DFT results

Task: estimate the r²SCANh result for Mg7Cd8SnSi16P32 [P2] (no spin).
Answer: heat of formation -0.37 eV/atom